Calculated properties

tetragonal KLi2Eu2H6 in I4/mmm | DFT (r2SCAN) | calculated bandgap energy: 0.0 eV
orthorhombic KBiTi2O6 in Pmma | hybrid DFT (HSE06) | calculated bandgap energy: 4.3 eV; vs experimental value: K0.5Bi0.5TiO3 (alloy, P4mm): optical gap = 3.01 eV (ceramic, direct-gap Tauc plot, UV-visible Tauc plot)
tetragonal PuCrH8 in P4/nnc | DFT (r2SCAN) | magnetic moment: 0.0 Bohr magnetons per atom
orthorhombic MgMn2CrN4 in Pmn21 | DFT (r2SCAN) | magnetic moment: 0.0 Bohr magnetons per atom
CsOsO4 in I41/a | DFT (r2SCAN) | ρ: 4.96 g/cc | E_coh: 4.76 eV per atom
CoFeS4 in P21/c | r²SCAN+rVV10 | ρ: 4.99 g/cc | energy above the convex hull of competing phases: 18 meV per atom | E_coh: 4.22 eV per atom | N(EF): 0.25 per eV per atom
hexagonal MnIrAl in P63/mmc | DFT (r2SCAN) | mean atomic volume: 14 Å3/atom
olivine-type Ca2SiS4 | r²SCANh | calculated lowest direct bandgap: 4.22 eV | ρ: 2.27 g/cc | energy above the convex hull of competing phases: -42 meV per atom
orthorhombic CsFeWO5 in C2221 | DFT-PBE | max. atomic moment: 3.20 μB | magnetisation μ0M: 0.00 T | lowest energy among non-FM spin configurations, referenced to FM: -543 meV per magnetic atom
tetragonal RbLi4Br5 in I-4 | r²SCAN+rVV10 | magnetic moment: 0.0 Bohr magnetons per atom
PbB6O10 in C2/c | hybrid DFT (HSE06) | formation enthalpy: -2.3 eV per atom; vs experimental value: PbB6O10 (phase not stated): formation enthalpy = -1003 kcal/mol (polycrystal, 298 K, solution calorimetry)
orthorhombic WO2Cl2 in Pmc21 | r²SCAN+D4 | mean atomic volume: 24 Å3/atom
monoclinic LiNiVF7 in C2 | r²SCAN+U | energy above the convex hull of competing phases: 14 meV per atom
orthorhombic Na2SrCdAs2 in Pmc21 | r²SCAN+rVV10 | bulk modulus B: 40 GPa
MnBeSi in P4/nmm | DFT (r2SCAN) | mean atomic volume: 11 Å3/atom
orthorhombic FrAcSeBr2 in Pnma | r²SCAN+rVV10 | ρ: 6.08 g/cc | energy above the convex hull of competing phases: 76 meV per atom